Calculated properties

DFT (r2SCAN) run on TiFeCoSi(0001) [R-3m, #166] finished: surface energy = 2.5 J m⁻²
DFT (r2SCAN) run on TiSi₁₁N₁₆(30-2) [Pm, #6] (remark: may be polar) finished: surface energy = 2.3 J m⁻²
DFT (r2SCAN) run on CeHf₃O₈(11-1) [P1, #1] (remark: may be polar) finished: surface energy = 1.3 J m⁻²
DFT (r2SCAN) run on Li₅Ag₄AuSc₆In₄O₂₀(111) [C2/m, #12] (remark: may be polar) finished: surface energy = 1.2 J m⁻²
DFT (r2SCAN) run on LiCa₇Mg₁₆F₄₈(010) [P1, #1] (remark: may be polar) finished: surface energy = 0.7 J m⁻²
DFT (r2SCAN) run on Nb₅WOs₂(01-12) [P3₁21, #152] finished: surface energy = 3.1 J m⁻²
DFT (r2SCAN) run on TaPd₅Te₂(001) [I4/mmm, #139] finished: surface energy = 0.1 J m⁻²
DFT (r2SCAN) run on KNiIn₄(041) [Cmcm, #63], ISPIN = 1 finished: surface energy = 0.6 J m⁻²
DFT (r2SCAN) run on Rb₃GdMgHfO₆(001) [C2, #5] finished: surface energy = 0.5 J m⁻²
r2SCAN+rVV10 run on Zn₂AsBr(011) [Pna2₁, #33] finished: surface energy = 0.4 J m⁻²
DFT (r2SCAN) run on Ti₃TaOs₅Ge(10-2) [P2₁/m, #11] finished: surface energy = 2.9 J m⁻²
r2SCAN+rVV10 run on BaHf2SnS6 [P21/m], (001) surface finished: surface energy = 0.4 J m⁻²